Calculated properties

PBE0-D3(BJ)/SMD//B3LYP-D4 with 12 explicit outer waters run on acid dissociation equilibrium [Ru(C3H4N2)(H2O)5]³⁺ ⇌ [Ru(C3H4N2)(OH)(H2O)4]²⁺ + H⁺ in water, ligand, in any protonation state: pyrazole (remark: the same calculation in ωB97M-V/SMD missed its lab check; the method's mean absolute error on like measurements is 2.2 log units) finished: pKa at 25 °C = 1.6
spin-polarized r²SCAN+rVV10 on geometries relaxed without spin run on a shorted capacitor of tetragonal (P4mm) KNbO3 (001) between TiC(001) electrodes, 16 cation planes thick, ending in NbO2 below and KO above, rock-salt TiC strained to fit the film, abrupt single-domain model, at the top electrode (remark: the same calculation in r2SCAN+rVV10 missed its lab check; the electrode is strained by up to 8.1%; sensitive to the k-mesh; carriers spilled into the film in r2SCAN+rVV10, so barriers and fields reflect a pinned band edge, not the interface; includes any change in the interface's bonding) finished: change in the electron barrier on polarization switching (pointing away from the electrode minus toward it) = 0.72 eV
r²SCAN+rVV10 run on freestanding (0001)-oriented α-Al2O3 (corundum structure, R-3c) film 7 cation layers thick, indexed on a 4.8 × 4.8 × 13.0 Å cell, 2×2 cell, bare, doped with 1 Y for Al per 78 Å² cell, dopants in the middle layers (remark: not checked against measurements; the k-mesh can miss a band edge) finished: ionisation energy (face with the higher vacuum level) = 6.68 eV, ionisation energy (face with the lower vacuum level) = 6.30 eV, electron affinity (face with the higher vacuum level) = 1.61 eV, electron affinity (face with the lower vacuum level) = 1.23 eV, calculated band gap (counting any surface states) = 5.07 eV
PBE0-D3(BJ)//ωB97X-D3(BJ) run on gas-phase dissociative ionization e⁻ + Rh(OMe)3 → Rh(OMe)2⁺ (rearranged) + OCH3 + 2 e⁻ (remark: not checked against measurements) finished: thermochemical threshold energy at 0 K = 9.31 eV
r2SCAN run on wurtzite ZnO [P63mc], Si on Zn's site next to Sn on Zn's site, charge +2 (remark: such values missed their lab check, which had only other elements) finished: initial-state Zn 2p binding-energy shift from the perfect crystal (mean over 2 atoms 2.7 Å from the defect's centre) = 1.09 eV, initial-state Zn 2p binding-energy shift from the perfect crystal (mean over 2 atoms 2.9 Å from the defect's centre) = 1.33 eV, initial-state Zn 2p binding-energy shift from the perfect crystal (one atom 4.0 Å from the defect's centre) = 0.89 eV, initial-state Zn 2p binding-energy shift from the perfect crystal (one atom 4.1 Å from the defect's centre, the lower in value of 2 sorts there) = 1.02 eV, initial-state Zn 2p binding-energy shift from the perfect crystal (one atom 4.1 Å from the defect's centre, the higher in value of 2 sorts there) = 1.13 eV, initial-state Zn 2p binding-energy shift from the perfect crystal (one atom 4.2 Å from the defect's centre) = 1.02 eV
HSE06-D3(BJ)//r²SCAN+rVV10 run on clean AlN(11-20), reaction GaH(g) → GaH* (adsorption of a growth species), 1.07 nm² cell (remark: its k-points omit Γ, so the gap may be too wide) finished: calculated gap of the thin slab with its surface states (before adsorption) = 4.76 eV, highest occupied level of the slab (before adsorption, relative to vacuum) = -6.56 eV, lowest unoccupied level of the slab (before adsorption, relative to vacuum) = -1.80 eV, calculated gap of the thin slab with its surface states (with the molecule adsorbed) = 3.34 eV, highest occupied level of the slab (with the molecule adsorbed, relative to vacuum) = -5.83 eV, lowest unoccupied level of the slab (with the molecule adsorbed, relative to vacuum) = -2.49 eV
PBEsol ΔSCF on r²SCAN+rVV10 geometries run on bare C54-TiSi2(001), surface Si atom (bonded to 2 Si and 4 Ti, and to Mo of the adsorbate; 0.1 Å below the adsorbate-free surface's top heavy atom; one of 2 alike) beside reacted MoF6 (split into F4Mo (on Si and Ti) and 2 × F (on Ti)), coverage 0.64 per nm² (remark: its lab check passed, but had no case like this; the thin slab distorts; the surface is metastable, as it has a lower form; other products may be lower) finished: core-level Si 2p3/2 binding energy (from the Fermi level, calibrated to one measured line) = 99.30 eV, core-level Si 2p3/2 binding-energy shift (relative to the substrate's own line) = 0.15 eV
ωB97X-D3(BJ) run on gaseous W(NH2)⁺, quintet, cation of: amidotungsten finished: Hirshfeld charge on the W atom = 0.85 e, Hirshfeld charge on the amido ligand = 0.15 e, Hirshfeld spin population on the W atom = 3.99, Hirshfeld spin population on the amido ligand = 0.01
r²SCAN+rVV10 run on clean Si(001)-(2×1) with a subsurface C atom under the reaction site, reaction Si2H6(g) → Si2H5* + H* (dissociative adsorption) at the two atoms of one dimer (bare Si and bare Si), 2.36 nm² cell finished: Si-Si distance at the transition state (a bond that the reaction forms) = 2.96 Å, H-Si distance at the transition state (a bond that the reaction forms) = 1.62 Å, Si-H distance at the transition state (a bond that the reaction breaks) = 1.69 Å, lower bound on the transition state's imaginary frequency = 119 cm-1
ωB97M-V/C-PCM//B3LYP-D4 run on the aqueous oxidation of the Ge-Si bond of GeH2(SiH3)-SiH3 (a cluster model of SiGe) by ClO⁻, 3 further explicit waters, etchant at 1 mol/L, one-step oxidation (remark: this method missed its lab check; ωB97M-V's barriers for Ge and SiGe are far above those from measured etch rates) finished: Gibbs energy barrier at 25 °C (largest rise from the reactants or any minimum reached first) = 55.5 kJ/mol, log10 of the Eyring rate per bond in s⁻¹ (25 °C, 1 mol/L of etchant) = 3.1
r²SCAN on HSE06 geometries run on β-trisilicon tetranitride, point defect As_{Si}, charge -2, spin 1/2, about C1 symmetry, nucleus: Si with 4 N at 1.64 to 1.78 Å, 3.54 Å from the atom with the most spin (remark: this charge is never the stable one; the isotropic part lacks core polarization) finished: isotropic ²⁹Si hyperfine coupling a = 3.55 MHz, axial ²⁹Si hyperfine coupling b (A∥ = a + 2b) = -1.98 MHz
r²SCAN+rVV10//PBE0-D3(BJ) run on gas-phase reaction Al(EtCp)Cl2 → AlHCl2 + cyclo[C(CHCH3)CHCHCHCH] (remark: not checked against measurements) finished: reaction enthalpy at 298 K = 195.0 kJ/mol
ωB97M-V with measured sublimation enthalpies run on reaction Ir(CH2CHCH2)3(g) + 9/2 N2H4(g) → Ir(s) + 9 HCN(g) + 12 H2(g) (remark: this method missed its lab check) finished: reaction enthalpy at 298 K = 6.57 eV
LDA run on BaZrO3 (perovskite), (111) film at +2% biaxial strain, space group R-3c, pseudocubic axes a ≤ b ≤ c, single domain at 0 K and fixed strain (remark: not checked against measurements) finished: mean static permittivity = 57.2, static permittivity normal to the film = 54.7, static permittivity along a = 56.8, static permittivity along b = 57.5, static permittivity along c = 57.5
CCSD(T)//PBE0-D3(BJ) run on gas-phase reaction SiH3(NsBu2) → SiH(NsBu2) + H2 (remark: the same calculation in ωB97M-V missed its lab check) finished: activation enthalpy at 298 K (one step) = 250.3 kJ/mol
ωB97X-D3(BJ) run on transition state for conversion of InCl3 and HI into InCl2I and HCl by homogeneous vapor-phase protonolysis, singlet path finished: In-Cl distance (breaking bond) = 2.44 Å, In-Cl Mayer bond order (breaking bond) = 0.68, H-I distance (breaking bond) = 1.79 Å, H-I Mayer bond order (breaking bond) = 0.62, In-I distance (forming bond) = 2.80 Å, In-I Mayer bond order (forming bond) = 0.59